Calculated properties

Formula  Case  Theory  Remark  Result
aqueous [Cu(HO2)(OH)(H2O)3]  square pyramidal, doublet, ligand bound by 1 O, protonated at O; ligand, in any protonation state: peroxide  ωB97M-V/SMD//B3LYP-D4 with no outer waters  -  HOMO level -9.134 eV; lowest unoccupied molecular orbital (LUMO) energy (state may be diffuse) 0.071 eV; continuum solvation free energy ΔG_solv -174.8 kJ mol⁻¹; dipole moment μ 11.30 D
gas-phase dissociative electron attachment e⁻ + IrMeF → IrMe + F⁻  -  ωB97M-V//ωB97X-D3(BJ)  not checked against measurements; a ground state's spin is unsure  thermochemical onset at 0 K 0.74 eV